First-principles data

| crystal | symmetry | system | functional | net magnetic moment μ [Bohr magnetons per atom] | experiment |
|---|---|---|---|---|---|
| tetragonal Mn2Sb | - | under uniaxial strain of -1.5% in the [001] direction | DFT-r2SCAN | 0.00 | unstrained Mn2Sb (P4/nmm): saturation moment per atom = 0.624 μB |
| α-CrCsCl3 | - | in the ferromagnetic phase | DFT-PBEsol | 0.80 | - |
| NbTiO4 | I-4m2, #119 | - | LAK | 0.14 | - |
| Ni2CoFe3 | C2/m, #12 | under uniaxial strain of -1% in the [001] direction | DFT-PBE | 1.76 | - |